Computed values

DFT-r2SCAN predicts that tetragonal SrNi2Ga2 (100) (P4/nmm, no. 129) (6.3 Å film) has a mean NN distance of 2.504 Å, a height difference between the highest and lowest nuclei in the film of 4.428 Å and a closest atom–atom distance of 2.286 Å.
DFT-PBEsol predicts that a slab cut parallel to the (100) plane of Ag4Al3 (about 11 Å thick ({211} on the underlying cubic axes), with Cu for the outermost Ag) has a mean NN distance of 2.588 Å, a thickness excluding van der Waals radii of 9.018 Å and a nearest-neighbour separation between a substitutional atom and the host film of 2.481 Å.
DFT-r2SCAN gives tetragonal FeCuAl (100) (P4/nmm, no. 129) (5.8 Å film) a mean NN distance of 2.433 Å, a height difference between the highest and lowest nuclei in the film of 4.390 Å and a closest atom–atom distance of 2.371 Å.
DFT-r2SCAN gives the (001) face of tetragonal iron trialuminide (FeAl3) (P42/mnm, no. 136) (15.7 Å film) a mean NN distance of 2.335 Å, a height difference between the highest and lowest nuclei in the film of 15.10 Å and a closest atom–atom distance of 2.298 Å.
DFT-PBEsol predicts that a (101) film of Fe4CoSi (about 11 Å thick (on the ordered crystal's own axes), with Os for the outermost Fe) has a mean NN distance of 2.392 Å, a thickness excluding van der Waals radii of 9.711 Å and a nearest-neighbour separation between a substitutional atom and the host film of 2.401 Å.
DFT-r2SCAN gives tetragonal Fe4Co5 (100) (I4/mmm, no. 139) (8.4 Å film) a mean NN distance of 2.389 Å, a height difference between the highest and lowest nuclei in the film of 6.983 Å and a closest atom–atom distance of 2.345 Å.
DFT-r2SCAN gives tetragonal LaNi2GeSb (110) (P4/nmm, no. 129) (6.4 Å film) a mean NN distance of 2.546 Å, a height difference between the highest and lowest nuclei in the film of 4.632 Å and a closest atom–atom distance of 2.321 Å.
DFT-PBEsol predicts that ThCr2Si2-type NdCo2P2 (101) (7.1 Å film) has a mean NN distance of 2.299 Å, a height difference between the highest and lowest nuclei in the film of 6.025 Å and a closest atom–atom distance of 2.120 Å.
r²SCAN+D3(BJ) gives a two-dimensional structure of monoclinic AsP3 (Pm, no. 6) (2 layers) a mean NN distance of 2.273 Å, a thickness excluding van der Waals radii of 6.145 Å and an average layer-to-layer distance of 4.809 Å.
DFT-r2SCAN gives tetragonal TiNbAu (100) (P4/nmm, no. 129) (8.3 Å film) a mean NN distance of 2.700 Å, a height difference between the highest and lowest nuclei in the film of 6.695 Å and a closest atom–atom distance of 2.666 Å.
DFT-r2SCAN predicts that tetragonal Sc5Rh4Sn (110) (P4/mmm, no. 123) (6.7 Å film) has a mean NN distance of 2.762 Å, a height difference between the highest and lowest nuclei in the film of 4.788 Å and a closest atom–atom distance of 2.613 Å.
DFT-r2SCAN predicts that orthorhombic Cu2InSn (001) (Pmmn, no. 59) (14.2 Å film) has a mean NN distance of 2.568 Å, a height difference between the highest and lowest nuclei in the film of 12.55 Å and a closest atom–atom distance of 2.463 Å.
DFT-r2SCAN predicts that tetragonal Cu2GaAsSe4 (100) (I-42m, no. 121) (14.2 Å film) has a mean NN distance of 2.402 Å, a height difference between the highest and lowest nuclei in the film of 13.95 Å and a closest atom–atom distance of 2.322 Å.
DFT-HSE06 predicts that hexagonal Na3Ba3As2Bi (10-10) (P-62m, no. 189) (14.2 Å film) has a mean NN distance of 3.130 Å, a height difference between the highest and lowest nuclei in the film of 13.23 Å and a closest atom–atom distance of 2.924 Å.
DFT-r2SCAN gives trigonal Ta3W2Mo (11-20) (P3m1, no. 156) (9.1 Å film) a mean NN distance of 2.712 Å, a height difference between the highest and lowest nuclei in the film of 6.961 Å and a closest atom–atom distance of 2.667 Å.
DFT-r2SCAN gives the (10-11) surface of ThCd2 (P6/mmm) (10.6 Å film) a mean NN distance of 3.049 Å, a height difference between the highest and lowest nuclei in the film of 8.725 Å and a closest atom–atom distance of 2.922 Å.
DFT-HSE06 gives tetragonal GaAl4As3Sb2 (100) (I-4m2, no. 119) (4.2 Å film) a mean NN distance of 2.449 Å, a height difference between the highest and lowest nuclei in the film of 3.226 Å and a closest atom–atom distance of 2.385 Å.
DFT-HSE06 gives monoclinic AgInSTe (010) (Cc, no. 9) (8.6 Å film) a mean NN distance of 2.530 Å, a height difference between the highest and lowest nuclei in the film of 7.255 Å and a closest atom–atom distance of 2.357 Å.
DFT-PBEsol predicts that a slab cut parallel to the (101) plane of Fe6Co2N (about 8 Å thick (on the ordered crystal's own axes), with Ni for the outermost Co) has a mean NN distance of 1.994 Å, a thickness excluding van der Waals radii of 6.711 Å and a nearest-neighbour separation between a substitutional atom and the host film of 2.436 Å.
DFT-r2SCAN predicts that monoclinic Ba2N2At (010) (C2/c, no. 15) (6.6 Å film) has a mean NN distance of 2.289 Å, a height difference between the highest and lowest nuclei in the film of 5.565 Å and a closest atom–atom distance of 1.261 Å.
DFT-PBEsol gives the (010) surface of IrIn3 (Pnma) (4.2 Å film) a mean NN distance of 2.703 Å, a height difference between the highest and lowest nuclei in the film of 3.350 Å and a closest atom–atom distance of 2.682 Å.
DFT-r2SCAN gives rhombohedral Au3Cu (11-20) (R-3m, no. 166) (7.1 Å film) a mean NN distance of 2.647 Å, a height difference between the highest and lowest nuclei in the film of 5.669 Å and a closest atom–atom distance of 2.530 Å.
DFT-PBEsol predicts that tetragonal Ni2MnGa (100) (I4/mmm, no. 139) (5.6 Å film) has a mean NN distance of 2.441 Å, a height difference between the highest and lowest nuclei in the film of 3.941 Å and a closest atom–atom distance of 2.360 Å.
DFT-r2SCAN gives trigonal MgScCu2Ga2 (11-20) (P-3m1, no. 164) (6.4 Å film) a mean NN distance of 2.559 Å, a height difference between the highest and lowest nuclei in the film of 4.753 Å and a closest atom–atom distance of 2.433 Å.